Simulation summary

| Compound | Symmetry | Functional | Remark | Energy of formation [eV per atom] | experiment |
|---|---|---|---|---|---|
| CaCdMo2O8 | I-4 | DFT (PBEsol) | - | -2.18 | - |
| CuCrSO5 | C2/m, monoclinic | PBE+U | - | -1.71 | - |
| BaHgAs | P63/mmc | PET-OMAD-S (machine-learned potential) | - | -0.70 | - |
| HfTi3Si2Ge2 | Pmmm, orthorhombic | BLYP | - | -0.29 | - |
| InAl5N6 | R32, rhombohedral | DFT-LDA | - | -1.47 | - |
| GeBi2Ga2Te7 | P-3m1, trigonal | DFT-LDA | doubtful: it includes the strain energy of another functional's geometry | -0.10 | - |
| GaBNP | P3m1, trigonal | PBE+D3 | - | -0.48 | - |
| TaV2N3 | Cm, monoclinic | revTPSS | doubtful: it includes the strain energy of another functional's geometry | -1.20 | - |
| PdNi3GeSi3 | Pm, monoclinic | r2SCAN meta-GGA | doubtful: it includes the strain energy of another functional's geometry | -0.41 | - |
| GeHfO4 | Cmmm, orthorhombic | PW91 | doubtful: it includes the strain energy of another functional's geometry | -2.51 | - |
| Ni2RuCuAl2 | P-4m2, tetragonal | MACE-MPA-0 (machine-learned potential) | - | -0.01 | - |
| Cd3Pb2Se4Te | Cm, monoclinic | revPBE | doubtful: it includes the strain energy of another functional's geometry | -0.49 | - |
| Au2PbSnTe4 | I-4, tetragonal | DFT (PBEsol) | - | -0.02 | - |
| HgZnO2 | P3m1, trigonal | DFT (PBEsol) | - | -0.80 | - |
| Ge2ZrTiO6 | Pmm2, orthorhombic | r2SCAN meta-GGA | doubtful: it includes the strain energy of another functional's geometry | -2.39 | - |
| Ga4Te2SeS | P3m1, trigonal | PBE+D3(BJ) | - | -0.42 | - |
| ZrSnS4 | P-4m2, tetragonal | DFT (PBEsol) | - | -0.82 | - |
| scotlandite (PbSO3) | - | DFT (PBEsol) | - | -1.39 | PbSO3 (phase not stated): formation enthalpy = -669.9 kJ/mol (298 K) |
| Ge2SbS2I3 | Cmcm, orthorhombic | rev-vdW-DF2 | - | -0.48 | - |
| SnSi3C2Ge2 | Pmm2, orthorhombic | DFT-LDA | doubtful: it includes the strain energy of another functional's geometry | 0.38 | - |
| LiBS2 | R3m | DFT (PBE) | - | -0.53 | - |
| Ga2NTe | R-3m, rhombohedral | PET-OMat-S (machine-learned potential) | - | 0.25 | - |
| Ag6SiWO8 | R3 | DFT (PBE) | - | -1.07 | - |
| MgCd2HgTe4 | Pm, monoclinic | PET-OMat-S (machine-learned potential) | - | -0.49 | - |